DFT results

According to vdW-DF-C09, a neutral N vacancy (VN) (site 2 of 3) in tetragonal ScAl$_{5}$N$_{6}$ (No. 115) (48-site supercell) (remark: doubtful) has a total spin moment per cell of 0.412 μ_B and a largest atomic spin magnetic moment of 0.044 μ_B.